Formula	Symmetry	Case	Functional	Remark	Result
amorphous Ga-Zn oxide (Ga:Zn = 5:1)	-	Ga atom (bonded to 5 O; 3.28 Å from the defect) at an O vacancy (charge 0; the missing O was bonded to 2 Ga and 2 Zn; nearest metals Zn at 1.6 Å, Ga at 1.6 Å, Zn at 2.2 Å, Ga at 2.3 Å and Ga at 3.2 Å)	LAK on r²SCAN geometries	such values missed their lab check; a learned potential made the glass	NQCC C_Q for Ga-71 -22.0 MHz
a-InGaZnO4 (cooling rate 3 K/ps)	-	Zn atom (neighbours O at 1.95, 2.00 and 2.05 Å; H at 1.75 Å; nearest metal Ga at 2.94 Å; 1.75 Å from the defect) at an O vacancy holding one H (charge +1; as H on metal; the missing O was bonded to 3 In and 1 Zn; nearest metals Zn at 2.0 Å, In at 2.0 Å, In at 2.7 Å, In at 3.1 Å and Ga at 3.3 Å)	HSE06 ΔSCF on r²SCAN geometries	not checked against measurements; a learned potential made the glass; without the cell's charged background, about 0.2 eV higher per unit of positive charge	E_B(Zn 2p) − ⟨E_B(Zn 2p, defect-free film)⟩ 0.12 eV
amorphous indium-gallium oxide (1:5 In:Ga)	-	Ga atom (bonded to 4 O; 3.86 Å from the defect) at an O vacancy (charge 0; the missing O was bonded to 4 Ga; nearest metals Ga at 1.3 Å, Ga at 1.6 Å, Ga at 2.3 Å, Ga at 2.3 Å and Ga at 3.4 Å)	r²SCAN	not checked against measurements; a learned potential made the glass; with the core hole its sign may differ	initial-state Ga 1s core-level shift (CLS) from the mean Ga binding energy in the defect-free film 0.38 eV; initial-state Ga 1s core-level binding energy shift relative to the same atom in the defect-free structure 0.13 eV
SiBr2I adsorbed on the Si-terminated Mo5Si3(110) surface	-	-	optB88-vdW//rev-vdW-DF2	the same calculation in rev-vdW-DF2 missed its lab check	formation energy referenced to gas-phase HBr, SiH4, HI and H2 -3.82 eV
hydroxylated monoclinic HfO2(-111), with 2.3 terminal OH and 2.3 bridging OH per nm²	-	surface Hf atom (bonded to 6 O, and to 2 O of the adsorbate; 1.6 Å below the adsorbate-free surface's top heavy atom) beside the adsorbed product of the step O-Hf(NEtMe)3* + O3 → O-Hf(NEtMe)2(NMeCHMe-OOOH)* (earlier: Hf(NEtMe)4 binds at O-H and loses NEtMe as HNEtMe), coverage 0.76 per nm²	r²SCAN ΔSCF on r²SCAN+rVV10 geometries	its lab check passed, but had no case like this; the product may have lower forms; less sure for a transition metal in a compound	Hf 4f7/2 CLS relative to the substrate component 0.28 eV; initial-state part of BE(Hf 4f7/2) − BE(substrate Hf 4f7/2) 0.23 eV; core-hole screening contribution to the Hf 4f7/2 BE shift relative to the substrate signal 0.05 eV
system of two uncharged P atoms in free space	-	zero of energy at infinitely separated atoms, lowest electronic state obtained	scalar-relativistic r²SCAN	not checked against measurements	interaction energy at a separation of 0.125 Å 11334.9 eV; interaction energy at a separation of 0.15 Å 8301.0 eV; interaction energy at a separation of 0.2 Å 4819.5 eV; interaction energy at a separation of 0.25 Å 3029.7 eV; interaction energy at a separation of 0.3 Å 2041.7 eV; interaction energy at a separation of 0.35 Å 1465.4 eV
elementary step SiH3OCH3* + * → CH3O* + SiH3* on Si-terminated NbSi2(10-12)	-	-	harmonic transition-state theory on optB88-vdW//rev-vdW-DF2	the same calculation in rev-vdW-DF2 missed its lab check on barriers; the barrier may be too low, as DFT didn't follow the whole path	log10 of the forward rate coefficient in s⁻¹ at 200 °C 11.2; log10 of the forward rate coefficient in s⁻¹ at 300 °C 11.6; log10 of the forward rate coefficient in s⁻¹ at 400 °C 11.8; lg(k_rev/s⁻¹) at 300 °C, site-normalised, unit coverages 5.5; log10 of the reactive sticking coefficient at 300 °C 0.0
otherwise clean GaAs(001) with the β2(2×4) reconstruction	-	reaction CH3* + H* → CH4(g) (recombinative desorption) at a threefold atom at the trench's edge and the dimer atom that it bears (Ga-CH3 and As-H), 2.55 nm² slab cell	transition-state theory on HSE06-D3(BJ)//r²SCAN+rVV10	r2SCAN+rVV10 missed its lab check on barriers; a higher saddle may lie on the way; the surface rearranged as it relaxed	log10 of the rate constant in s⁻¹ at 400 °C -0.1; log10 of the rate constant in s⁻¹ at 550 °C 2.4; log10 of the rate constant in s⁻¹ at 700 °C 4.1
Co native oxide surface model: wurtzite CoO(0001), 5.7 OH/nm², all bridging	-	reaction OH* + BuPO3H2 → O2P(OH)Bu* + H2O (BuPO3H2 = butylphosphonic acid), 10 Pa gas pressure, 1.40 nm² cell	transition-state theory on rev-vdW-DF2//r²SCAN+rVV10	not checked against measurements; an upper limit; this method nearly closes the oxide's gap; with estimated vibrations	activation energy from the local Arrhenius slope for gaseous product desorption at 250 °C 1.09 eV; log10 k in s⁻¹ for the product desorption step at 250 °C 5.5
unpassivated silicon (100) in the p(2×2) tilted-dimer structure	-	C atom (bonded to 3 H and N; one of 6 alike) of intact adsorbed Al(NMe2)3, adsorbed at a surface density of 0.85 × 10¹⁴ per cm²	r²SCAN ΔSCF on r²SCAN+rVV10 geometries	not checked against measurements	C 1s BE shift referenced to C with 3 H and one N as bonded neighbours in Al(NMe2)3 vapour -0.19 eV; initial-state part of the C 1s shift (relative to C bonded to 3 H and N in gaseous Al(NMe2)3) 1.68 eV; final-state (screening) part of the C 1s shift (relative to C bonded to 3 H and N in gaseous Al(NMe2)3) -1.87 eV
AlNi	Pm-3m, cubic	fully relaxed (110)[1-11] shear deformation	r²SCAN	-	energy increase ΔE relative to the unsheared crystal at 33.9% shear strain 145.1 meV/atom; energy increase ΔE relative to the unsheared crystal at 35% shear strain 152.8 meV/atom; energy increase ΔE relative to the unsheared crystal at 36.8% shear strain 164.4 meV/atom; energy increase ΔE relative to the unsheared crystal at 38.5% shear strain 175.9 meV/atom
unpassivated germanium (100) in the p(2×2) tilted-dimer structure	-	surface Ge atom (bonded to 3 Ge, and to C of the adsorbate; 0.4 Å below the adsorbate-free surface's top heavy atom) beside reacted AlMe3 (split into C2H6Al (on Ge) and CH3 (on Ge)), adsorbed at a surface density of 0.78 × 10¹⁴ per cm²	r²SCAN on r²SCAN+rVV10 geometries	other products may be lower	Bader charge on Ge in the ground state 0.40 e; net Bader charge of the core-ionized germanium atom, core-hole charge included 0.07 e